Calculated properties

When GaInPAs in P3m1 (+0.5% (11-20) biaxial strain) is calculated with PET-OMat-S+D3(BJ) (machine-learned potential), the lowest optical phonon at the zone centre (negative if imaginary) is 47.76 cm⁻¹. When Al2GaAsSb2 in Imm2 (at 6 gigapascals) is calculated with r²SCAN, the lowest optical phonon at the zone centre (negative if imaginary) is 60.73 cm⁻¹. When an ultrathin sheet of Co2Cl3Br3 is calculated with r²SCAN, the lowest optical phonon at the zone centre (negative if imaginary) is 94.06 cm⁻¹. When B5N2P3 in Imm2 is calculated with PET-OMAD-S (machine-learned potential), the lowest optical phonon at the zone centre (negative if imaginary) is 238.4 cm⁻¹.